compound  case  theory  remark  result
boron-doped GaP (F-43m) with a dopant concentration of 7.7×10²⁰ atoms/cm³ (3.12% of the gallium replaced)  periodic array of neutral dopants, at the undoped r2SCAN lattice, no spin-orbit coupling  TASK on r²SCAN geometries  not checked against measurements  conduction band velocity normalized to the undoped band's at the level one electron per dopant would reach (corrected for the dopant array's band folding) 0.93; spectral weight retained by the unfolded CB at the energy that one electron per dopant would fill it to 83 %; B contribution to the conduction band at the energy reached by filling it with one electron per dopant 2.7 %; host CB weight on the substitution site before doping (at EF for one electron per dopant) 1.9 %
germanium-doped AlSb (F-43m) with a dopant concentration of 2.7×10²⁰ atoms/cm³ (1.56% of the aluminum replaced)  periodic array of neutral dopants, at the undoped r2SCAN+rVV10 lattice, no spin-orbit coupling  LAK on r²SCAN geometries  not checked against measurements  conduction band velocity normalized to the undoped band's at the level one electron per dopant would reach (corrected for the dopant array's band folding) 0.98; spectral weight retained by the unfolded CB at the energy that one electron per dopant would fill it to 90 %; Ge contribution to the conduction band at the energy reached by filling it with one electron per dopant 2.2 %; host CB weight on the substitution site before doping (at EF for one electron per dopant) 0.7 %